Calculated properties

Calculations on Y4PbPTe2 (space group Imma) with r²SCAN+rVV10 yield a formation energy of -1.43 eV/atom.
With DFT-HSE06, we obtain for MoMnF5 (space group C2/c) a calculated band gap of 3.51 eV.
With PET-OMat-S (machine-learned potential), we obtain for Mo10Si6C (space group P-31m) (remark: without LO-TO splitting) a highest zone-center phonon of 532 cm-1.
With HSE06+D3(BJ), we obtain for C7H13Cl2N (space group P2_12_12_1) (at 2 GPa) a calculated band gap of 6.58 eV.
Calculations on Hg2Zn5S7 (space group R3m) with DFT-r2SCAN yield an electron effective mass of 0.17 m_e.
With PET-OMAD-S (machine-learned potential), we obtain for NbPt5Zn2 (space group I4/mmm) a bulk modulus of 212 GPa.
Calculations on Fe6Al5Ge (space group Cmmm) with DFT-PBEsol yield a formation energy of -0.36 eV/atom.
With SevenNet-0 (machine-learned potential), we obtain for CoPt7 (space group Fm-3m) a volume of 15.3 Å³/atom.
Calculations on Sr2Zn3Ga4Si (space group P-4m2) with DFT-r2SCAN yield a lattice constant a of 4.320 Å, a lattice constant c of 10.75 Å, a density of 5.613 g/cm³ and a mean distance to the nearest neighbour of 2.705 Å.
With HSE06+BSE, we obtain for LuBiAl2O6 (space group P4/mmm) a refractive index at 589 nm with excitons of 2.514.
Calculations on Sc2YAlN4 (space group Cmm2) with DFT-r2SCAN yield an electron effective mass of 0.30 m_e.
With SevenNet-l3i5 (machine-learned potential), we obtain for In5Ga3Bi8 (space group C2/m) (remark: without LO-TO splitting) a highest zone-center phonon of 128 cm-1.
Calculations on MnFe5Al4 (space group P4/mmm) with DFT (LDA) yield a calculated band gap of 0.00 eV.
Calculations on CsScTe2 (space group P6_3/mmc) (in the unit cell of RbScTe2) with RS-DDH yield a calculated smallest direct gap of 2.267 eV.
Calculations on Mg2Cd3InCu2 (space group C222) with vdW-DF-C09 yield a density of states within about 0.2 eV of the Fermi level of 0.297 states/eV per atom.
Calculations on C4H8N2S3 (space group P2_1) (at 3 GPa) with G0W0+BSE yield a binding energy of the lowest direct exciton of 0.994 eV.